Computed values

We ran r2SCAN on C at the Σ9 (221)[1-10] symmetric tilt grain boundary in fcc Rh (interstitial, 4.62 solute atoms per nm²) and found that its smallest distance between an carbon atom and any rhodium atom is 2.00 Å, its q_Bader(C solute) is -0.47 e and its dilation normal to the GB plane relative to the clean GB is 0.20 Å.